DFT results

1. orthorhombic La₃CuZn₃ in Imm2, orthorhombic: r²SCAN Cu-site Vzz 7.71 ×10²¹ V/m², asymmetry parameter of the electric field gradient at Cu 0.06, magnitude of e²qQ/h at the Cu site 41.0 MHz, highest Cu NQR frequency 20.5 MHz
2. Rb2MgU2Se6 in C2/m: r2SCAN+rVV10 dNN(Mg–Se) 2.80 Å, dNN(U–Se) 2.83 Å, dNN(Rb–Se) 3.42 Å
3. monoclinic NaNd₂IrO₆ in P2₁/c, monoclinic: r²SCAN second-order elastic constant C44 69.0 GPa, second-order elastic constant C55 46.7 GPa, second-order elastic constant C66 70.0 GPa, second-order elastic constant C15 4.5 GPa, second-order elastic constant C25 -7.2 GPa, second-order elastic constant C35 7.9 GPa
4. SrPdAuGa2 in P4/nmm: r²SCAN wavelength of the dip in R(λ) 690 nm, dip reflectance 70 %
5. hexagonal LaPd₆Sn₄ in P6̄m2, hexagonal: r²SCAN imaginary part of the interband dielectric function at 3 eV 10, imaginary part of the interband dielectric function at 5 eV 7.1
6. xilingolite (Pb₃Bi₂S₆): r2SCAN with spin–orbit coupling spin-orbit-induced spin splitting in the valence band 0.00 meV, linear spin-splitting coefficient for holes 0.00 eV Å, conduction-electron spin splitting 0.00 meV, spin-splitting coefficient αCB 0.00 eV Å
7. rhombohedral Sr₃YIr₈ in R3m, rhombohedral: r²SCAN second-order elastic constant C11 249 GPa, second-order elastic constant C12 133 GPa, second-order elastic constant C13 130 GPa, second-order elastic constant C33 259 GPa, second-order elastic constant C44 56.5 GPa, second-order elastic constant C14 -6.5 GPa
8. orthorhombic TiBrCl in Pmn2₁, orthorhombic: HSE06 computed electronic band gap 2.64 eV
9. orthorhombic TiMoRe in Cmcm, orthorhombic: r²SCAN magnitude of e²qQ/h at the Mo site 0.442 MHz, highest Mo NQR frequency 0.129 MHz, Re-site Vzz 4.67 ×10²¹ V/m², asymmetry parameter of the electric field gradient at Re 0.23, magnitude of e²qQ/h at the Re site 219 MHz, highest Re NQR frequency 65.1 MHz
10. monoclinic FeWCl₅ in C2/c, monoclinic: r2SCAN+U+rVV10 ΔHf -1.13 eV/atom
11. monoclinic CuZn₂TeO₆ in P2₁/c, monoclinic: r2SCAN+U Cu-site μ_spin magnitude (incl. SOC) 0.70 μB
12. triclinic C₁₀H₆O₂N₂F₆ in P1̄, triclinic: r2SCAN+rVV10 ΔHf -0.74 eV/atom
13. InRuF6 in R-3: r²SCAN paramagnetic Curie–Weiss temperature -0.84 K
14. Rb2LiFeMo3O12 in Pnma: r2SCAN+U hole eff. mass (c direction) 3.0 m0, hole mass along the b-axis 29 m0
15. monoclinic KNiOs₂O₈ in C2/m, monoclinic: r2SCAN+U electronic density of states at the Fermi level N(EF) 0.15 per eV per atom
16. C6H10Ag2I2N2S2 in P-1: r2SCAN+rVV10 shifted to the HSE06 gap RI (long-wavelength limit) 2.06, optical permittivity ε_opt 4.26, refractive index at 589 nm 2.26, double refraction at long wavelengths 0.324, birefringence value (Δn) at λ = 589 nm 0.557, direct-transition absorption onset at α = 1 × 10⁴ cm⁻¹ 2.27 eV
17. triclinic C₁₄H₁₈N₁₂NiO₈ in P1̄, triclinic: r2SCAN+rVV10 band gap pressure coefficient -79.5 meV/GPa, computed volume deformation potential of the band gap aV 1.07 eV, computed rate of change of the minimum vertical gap with the natural logarithm of volume 1.32 eV, bulk modulus B 13.5 GPa
18. tetragonal ScAuSb₂ in P4/nmm, tetragonal: r²SCAN second-order elastic constant C11 115 GPa, second-order elastic constant C12 75.7 GPa, second-order elastic constant C13 68.0 GPa, second-order elastic constant C33 85.0 GPa, second-order elastic constant C44 20.0 GPa, second-order elastic constant C66 30.5 GPa
19. BiNbO4 in C2/c: r²SCAN incompressibility 138 GPa
20. BaPtO2 in Cmcm: r²SCAN computed direct band gap with SOC 1.08 eV
21. orthorhombic Sr₃CaTe₄ in Cmmm, orthorhombic: HSE06 computed Eg (direct) 2.39 eV, computed band gap with SOC 2.09 eV, computed direct band gap with SOC 2.09 eV
22. tetragonal SrRh₂Sb₂ in I4/mmm, tetragonal: r²SCAN average Sr Bader charge 1.43 e, average Rh Bader charge -0.62 e, average Sb Bader charge -0.10 e
23. rhombohedral CeAg₃I₈ in R3̄m, rhombohedral: r2SCAN+rVV10 electronic density of states at the Fermi level N(EF) 0.75 per eV per atom
24. SrNi6Zn6 in Immm: r²SCAN ρ × λ (worst axis) 22.0 ×10⁻¹⁶ Ω m²
25. tetragonal FrNaCl₂ in P4/nmm, tetragonal: r2SCAN with spin–orbit coupling spin-orbit-induced spin splitting in the valence band 0.00 meV, linear spin-splitting coefficient for holes 0.00 eV Å, conduction-electron spin splitting 0.00 meV, spin-splitting coefficient αCB 0.00 eV Å
26. cubic KReCl₆ in F4̄3m, cubic: r2SCAN+rVV10 V/N 27.6 Å³/atom
27. monoclinic Tl₂LaCeSe₄ in P2/m, monoclinic: r2SCAN+rVV10 onset of opposite-spin states below the top of the valence band 0.59 eV, E_CBM(opposite spin) − E_CBM 0.40 eV
28. monoclinic Tl₃UPu₂Te₆ in C2/m, monoclinic: r2SCAN+rVV10 U-site μ_spin magnitude (incl. SOC) 2.53 μB, Pu-site μ_spin magnitude (incl. SOC) 4.85 μB
29. tetragonal BaRuSnP in P4/nmm, tetragonal: r2SCAN+rVV10 real part ε1 of the complex permittivity for 633 nm light -3.8, ε″(633 nm) 12
30. triclinic C₁₈H₁₈BNO in P1̄, triclinic: r2SCAN+rVV10 valence-band separation Ev1 − Ev2 0.04 eV
31. orthorhombic Fr₂NbNiS₄ in Fddd, orthorhombic: r2SCAN+rVV10 V/N 31.0 Å³/atom
32. hexagonal Y₁₀Ge₃Si₃ in P6̄2m, hexagonal: r²SCAN CIE 1976 lightness 73, CIELAB a* 3, b* -2, CIELAB chroma 3